Simulation summary

We ran PET-MAD-S 1.6 (machine-learned potential) on Ba1 F6 Si1 in R-3m, no. 166 (uniaxial [0001] strain of +3%) and found that its frequency of the lowest Γ-point optical mode (negative values denote imaginary frequencies) is -45.58 1/cm.
When H6 Ir1 Rb1 Sr1 in F-43m, no. 216 is calculated with DFT (PBEsol), the frequency of the lowest Γ-point optical mode (negative values denote imaginary frequencies) is 93.97 1/cm, the relative permittivity εr (electronic contribution, averaged over directions) is 3.622, the n∞ (orientational average) is 1.903 and the double refraction (ne − no) is 0.000.
When ordered GaP0.25As0.25Sb0.5 in Pmm2, no. 25 (uniaxial [010] strain of +0.75%) is calculated with DFT (PBEsol), the frequency of the lowest Γ-point optical mode (negative values denote imaginary frequencies) is 54.08 1/cm.
When ordered In0.6Al0.4As in I-4m2, no. 119 is calculated with r2SCAN meta-GGA, the frequency of the lowest Γ-point optical mode (negative values denote imaginary frequencies) is 47.65 1/cm, the directionally averaged lattice thermal conductivity κL at 300 K is 15.83 W m-1 K-1, the in-plane (⊥ c) lattice thermal conductivity at 300 K is 18.67 W m-1 K-1 and the orientation-averaged phonon thermal conductivity at 300 K for isotopically pure material is 15.85 W m-1 K-1.
We ran DFT (PBEsol) on Cd1 Mg1 S1 Se2 Zn1 in Cc, no. 9 and found that its frequency of the lowest Γ-point optical mode (negative values denote imaginary frequencies) is 45.75 1/cm, its relative permittivity εr (electronic contribution, averaged over directions) is 6.061 and its n∞ (orientational average) is 2.462.
When In1 S4 Sb1 in P2/m, no. 10 (uniaxial [010] strain of -0.5%) is calculated with MACE-MPA-0+D3(BJ) (machine-learned potential) (remark: doubtful: it relaxed to a cell whose proportions differ from the given one's by over 8%), the frequency of the lowest Γ-point optical mode (negative values denote imaginary frequencies) is 74.50 1/cm.
We ran r2SCAN meta-GGA on Co1 Ir3 W2 in R-3m, no. 166 (remark: not the ground state; doubtful) and found that its frequency of the lowest Γ-point optical mode (negative values denote imaginary frequencies) is -101.1 1/cm.
We ran DFT (PBEsol) on WGe5C6 in C222 (at 12 GPa) and found that its frequency of the lowest Γ-point optical mode (negative values denote imaginary frequencies) is 130.7 1/cm.
When delta-Sb2Te (uniaxial [1-100] strain of +0.8%) is calculated with rVV10, the frequency of the lowest Γ-point optical mode (negative values denote imaginary frequencies) is 25.60 1/cm.
When Fe5 Ga1 in Cmmm, no. 65 (under biaxial strain of -0.8% in the (001) plane) is calculated with DFT (PBEsol), the frequency of the lowest Γ-point optical mode (negative values denote imaginary frequencies) is 107.5 1/cm.
We ran r2SCAN+D3(BJ)-ATM on ilmenite-type CdGeO3 and found that its frequency of the lowest Γ-point optical mode (negative values denote imaginary frequencies) is 115.2 1/cm, its relative permittivity εr (electronic contribution, averaged over directions) is 4.181, its n∞ (orientational average) is 2.045 and its double refraction (ne − no) is 0.007.
We ran rVV10 on SrPbCu2O2Te2 in P3m1 and found that its frequency of the lowest Γ-point optical mode (negative values denote imaginary frequencies) is 30.99 1/cm.
When Ag1 Cl7 Cs2 in I4/mmm, no. 139 is calculated with DFT-LDA, the frequency of the lowest Γ-point optical mode (negative values denote imaginary frequencies) is 43.98 1/cm.
When Co4 Ni1 Sc5 in P4/mmm, no. 123 (uniaxial [100] strain of +1.6%) is calculated with DFT (PBEsol), the frequency of the lowest Γ-point optical mode (negative values denote imaginary frequencies) is 64.58 1/cm.
We ran DFT (PBEsol) on Ag1 Te1 Tl1 in Pnma, no. 62 and found that its frequency of the lowest Γ-point optical mode (negative values denote imaginary frequencies) is 24.43 1/cm.
We ran PET-OMat-S (machine-learned potential) on Mo4 Ta1 W3 in Pmmm, no. 47 and found that its frequency of the lowest Γ-point optical mode (negative values denote imaginary frequencies) is 98.42 1/cm.
We ran HSE06 hybrid DFT on TiZn2 in P-62m and found that its frequency of the lowest Γ-point optical mode (negative values denote imaginary frequencies) is 110.6 1/cm.
We ran r2SCAN+rVV10 on SnGe3Se3Te in Pm (-2.4% biaxial strain in the (001) plane) and found that its frequency of the lowest Γ-point optical mode (negative values denote imaginary frequencies) is 32.80 1/cm.
We ran r2SCAN meta-GGA on La1 Lu1 S2 in R-3m, no. 166 and found that its frequency of the lowest Γ-point optical mode (negative values denote imaginary frequencies) is 86.22 1/cm, its phonon-induced electrical resistivity parallel to the basal plane at 300 K is 19.88 μΩ cm, its phonon resistivity ρph parallel to c at T = 300 K is 23.26 μΩ cm, its EPC constant λ is 0.399 and its average distance an electron travels between collisions at 300 K is 7.463 nm.
We ran DFT (PBEsol) on Ag5 Ni1 in Cmmm, no. 65 (under biaxial strain of -0.75% in the (001) plane) and found that its frequency of the lowest Γ-point optical mode (negative values denote imaginary frequencies) is 103.1 1/cm.
We ran DFT (PBEsol) on Cu4 Zn5 in I4/mmm, no. 139 (8 GPa) and found that its frequency of the lowest Γ-point optical mode (negative values denote imaginary frequencies) is 116.1 1/cm.
When T′-La2CuO4 in I4/mmm, no. 139 is calculated with PET-MAD-S 1.6 (machine-learned potential), the frequency of the lowest Γ-point optical mode (negative values denote imaginary frequencies) is 113.6 1/cm.
When Cu2 Ni1 Sn2 in P-6m2, no. 187 (in the PdCu2Sn2 lattice) is calculated with HSE06 hybrid DFT, the frequency of the lowest Γ-point optical mode (negative values denote imaginary frequencies) is 66.76 1/cm.
When Au1 In1 N2 Zr4 in P-6m2, no. 187 is calculated with MACE-MPA-0 (machine-learned potential), the frequency of the lowest Γ-point optical mode (negative values denote imaginary frequencies) is 55.73 1/cm.